Calculated properties

| crystal | symmetry | system | theory | remark | E_f [eV/atom] |
|---|---|---|---|---|---|
| CdHg₂Te₃ | P3m1, #156 | - | GGA-PBEsol | - | -0.22 |
| SnGeS₂ | P2₁/m, #11 | 2D sheet, 1 layer | r²SCAN | doubtful: it includes the strain energy of another functional's geometry | -0.34 |
| Ge₄S₇Se | P3m1, #156 | - | PET-OMAD-S+D3(BJ) (machine-learned potential) | - | -0.41 |
| BiSbI₆ | R3, #146 | 2D sheet, 1 layer | r²SCAN+D3(BJ) | doubtful: it includes the strain energy of another functional's geometry | -0.65 |
| GaAlNP | P3m1, #156 | - | PET-OMat-S+D3(BJ) (machine-learned potential) | - | -0.44 |
| Ag₇Au₅In₂Sn₂ | I4̄2m, #121 | - | r²SCAN+D3(BJ) | doubtful: it includes the strain energy of another functional's geometry | -0.07 |
| PdTa₂S₄Se₂ | Cm, #8 | - | PET-MAD-S 1.6 (machine-learned potential) | doubtful: it includes the strain energy of another functional's geometry | -0.92 |
| Nb₂SnPtS₈ | - | 2D sheet | GGA-PBE | - | -0.60 |